## LiSr2Si3 [Fddd], (011) surface, ending in LiSi over 2 Sr
DFT (r2SCAN) results
tensile surface stress averaged over directions: 0.4 N/m

## Ca2Ir5B4 [Fmmm], (010) surface, ending in half a plane of Ca2Ir over 2 B
DFT (r2SCAN) results
tensile surface stress averaged over directions: 0.4 N/m

## CuIn [P6/mmm], (10-10) facet, outermost layer half a plane of CuIn, subsurface In
DFT (r2SCAN) results
tensile surface stress averaged over directions: 1.4 N/m

## BaYCuS3 [Cmcm], (100) surface, ending in BaYCuS3 over BaYCuS3
DFT (r2SCAN) results
tensile surface stress averaged over directions: 0.7 N/m

## TaSi2 [I4/mmm], (001) surface, ending in Si over Ta
DFT (r2SCAN) results
tensile surface stress averaged over directions: -3.5 N/m

## Mn2VAl [Fm-3m], (110) facet, outermost layer Mn2VAl, subsurface Mn2VAl
DFT (r2SCAN) results
tensile surface stress averaged over directions: 0.1 N/m

## SrAu2 [Imma], (001) surface, ending in Sr over 2 Au
DFT (r2SCAN) results
tensile surface stress averaged over directions: 0.4 N/m

## CrFe2Rh [I4/mmm], (101) facet, outermost layer half a plane of Cr, subsurface Fe
DFT (r2SCAN) results
tensile surface stress averaged over directions: 1.5 N/m

## FeB-type ZrGe, (001) facet, outermost layer Zr, subsurface Ge
DFT (r2SCAN) results
tensile surface stress averaged over directions: 1.1 N/m

## Ta3Si2 [P4/mbm], (201) surface, ending in Si over Ta
DFT (r2SCAN) results
tensile surface stress averaged over directions: 2.4 N/m

## BaPr2MnS5 [I4/mcm], (102) facet, outermost layer Pr, subsurface S
DFT (r2SCAN) results
remark: 4f levels left out
tensile surface stress averaged over directions: 0.3 N/m

## SnSO4 [Pnma], (101) facet, outermost layer half a plane of Sn, subsurface 2 O
r²SCAN+rVV10 results
tensile surface stress averaged over directions: -0.2 N/m

## quaternary Heusler CrFeCoGa, (110) facet, outermost layer CrFeCoGa, subsurface CrFeCoGa
DFT (r2SCAN) results
tensile surface stress averaged over directions: 1.0 N/m

## TaGe2 [P6222], (11-21) surface, ending in TaGe2 over TaGe2 and TaGe2
DFT (r2SCAN) results
tensile surface stress averaged over directions: 1.6 N/m

## La3ZnO [Imma], (110) surface, ending in half a plane of O over La
r²SCAN+rVV10 results
tensile surface stress averaged over directions: 0.5 N/m

## Y6Ru2In [Immm], (101) facet, outermost layer half a plane of In, subsurface Ru
DFT (r2SCAN) results
tensile surface stress averaged over directions: 0.5 N/m

## CaRuO3 [Pnma], (001) facet, outermost layer 2 O, subsurface O
DFT (r2SCAN) results
tensile surface stress averaged over directions: 0.4 N/m

## Sc2Co [I4/mcm], (101) surface, ending in Sc over Co
DFT (r2SCAN) results
tensile surface stress averaged over directions: 1.4 N/m

## SmCuS2 [P2_1/c], (102) facet, outermost layer Cu, subsurface Sm
DFT (r2SCAN) results
remark: 4f levels left out
tensile surface stress averaged over directions: 0.3 N/m

## CaAs [P-62m], (10-10) facet, outermost layer Ca, subsurface 2 As, Ca and Ca2As2
r²SCAN+rVV10 results
tensile surface stress averaged over directions: -0.7 N/m

## TiIr [P4/mmm], (001) surface, ending in half a plane of Ti over Ir
DFT (r2SCAN) results
tensile surface stress averaged over directions: 2.0 N/m

## Sc5Se7 [C2/m], (101) surface, ending in Se over Se, Se and Sc
DFT (r2SCAN) results
tensile surface stress averaged over directions: 1.3 N/m

## SrTi(PO4)2 [C2/m], (001) facet, outermost layer half a plane of Sr, subsurface O
DFT (r2SCAN) results
tensile surface stress averaged over directions: -1.0 N/m

## ThCr2Ge2 [I4/mmm], (101) surface, ending in Ge over Cr
DFT (r2SCAN) results
tensile surface stress averaged over directions: 1.0 N/m

## Ru2NbIn [Fm-3m], (110) facet, outermost layer Ru2NbIn, subsurface Ru2NbIn
DFT (r2SCAN) results
tensile surface stress averaged over directions: 3.6 N/m

## TmCuGe [P6_3/mmc], (10-12) facet, outermost layer CuGe, subsurface 2 Tm
DFT (r2SCAN) results
tensile surface stress averaged over directions: 1.4 N/m

## D8m W5Si3, (110) facet, outermost layer half a plane of Si, subsurface 2 W
DFT (r2SCAN) results
tensile surface stress averaged over directions: 4.5 N/m

## Rb2ZnI4 [P21/m], (011) surface, ending in Rb over I
r²SCAN+rVV10 results
tensile surface stress averaged over directions: 0.1 N/m

## Zr3Si [P42/n], (001) surface, ending in Zr (out of ZrSi) over Si (out of ZrSi), Zr, Zr, Zr, Zr, ZrSi, ZrSi and Zr
DFT (r2SCAN) results
tensile surface stress averaged over directions: 1.1 N/m

## SrPt2Ge2 [P4/nmm], (101) facet, outermost layer half a plane of Sr, subsurface PtGe
DFT (r2SCAN) results
tensile surface stress averaged over directions: 1.2 N/m

## Zr3TiBi2 [Immm], (101) surface, ending in half a plane of Ti over Zr
DFT (r2SCAN) results
tensile surface stress averaged over directions: 0.5 N/m

## Sc6VO12 [R-3], (21-34) surface, ending in ScO3 over Sc4VO6
DFT (r2SCAN) results
tensile surface stress averaged over directions: 1.2 N/m